DFT results

When substitutional carbon on the silicon site in the vicinity of the polar-face 4H-SiC/SiO₂ interface (2.3 Å into the amorphous SiO2 from interface 2, the C face, (000-1), of 4H-SiC against SiO2, at a site bonded to 4 O) is calculated with r2SCAN (remark: one site in one model; shallow levels aren't counted; includes a wider rearrangement of the stack; involves a charge that breaks a bond of the interface's own), the favoured charge state with the Fermi energy at the 4H-SiC VBM is 0.00 e and the thermodynamically stable charge state with the Fermi level at the 4H-SiC CBM is -2 e.